First-principles data

Compound & Symmetry & System & measured & Theory & Remark & Result \\
\hline
AgTl2AlF6 & Fm-3m & - & - & SevenNet-l3i5 (machine-learned potential) & - & average volume per atom 16 A^3/atom \\
monoclinic Rb$_{3}$Tl$_{2}$InO$_{6}$ & C2/m, no. 12 & - & - & DFT-PBEsol & - & average volume per atom 16 A^3/atom \\
orthorhombic In$_{5}$N$_{4}$As & Imm2, no. 44 & - & - & DFT-PBEsol & - & density of states within about 0.2 eV of the Fermi energy 0.100 states/eV per atom; G$_{VRH}$ 42.13 GPa; E$_{VRH}$ 112.2 GPa; VRH Poisson's ratio 0.331; empirical-model Hv 6.362 GPa; polycrystalline longitudinal sound velocity 4.982 km s⁻¹ \\
monoclinic CaMg$_{5}$Se$_{6}$ & C2/m, no. 12 & external pressure of 4 GPa & - & HSE06+BSE & - & refractive index at 589 nm including excitonic effects 2.665 \\
D022 TaPd$_{3}$ & - & biaxial ε$_{∥}$ = +1.5%, (001) plane & - & DFT-PBEsol & without LO-TO splitting & ω$_{max}$(Γ) 204 cm^-1 \\
hexagonal Sr$_{2}$Au$_{2}$PAs & P-6m2, no. 187 & - & - & vdW-DF-C09 & - & formation energy per atom -1.0 eV per atom \\
In3Al2PSb4 & R3m & +3% biaxial strain in the (0001) plane, other dimensions held & - & DFT (r2SCAN) & - & lowest zone-center optical phonon frequency (negative if imaginary) 29.90 cm^-1 \\
beta-SrCN2 & R-3m & - & SrCN2 (phase not stated): formation enthalpy = -72.5 kcal/mol, or -0.786 eV/atom (298 K) & optB88-vdW & doubtful: it includes the strain energy of another functional's geometry & formation energy per atom -1.1 eV per atom \\
orthorhombic Rb$_{2}$NaAgTiSe$_{4}$ & C222, no. 21 & - & - & r2SCAN+D3(BJ)-ATM & - & average volume per atom 31 A^3/atom \\
hexagonal LuLiO$_{2}$ & P6$_{3}$/mmc, no. 194 & - & - & optB88-vdW+U & - & average volume per atom 14 A^3/atom \\
tetragonal La$_{2}$Pd$_{2}$PBiO$_{2}$ & P4mm, no. 99 & - & - & DFT (r2SCAN) & - & bulk elastic modulus 78 GPa \\
orthorhombic LuPdP & Amm2, no. 38 & - & - & DFT (r2SCAN) & - & density of states within about 0.4 eV of the Fermi energy 0.333 states/eV per atom; frequency of the highest optical mode at Γ in the computed cell 362.0 cm^-1 \\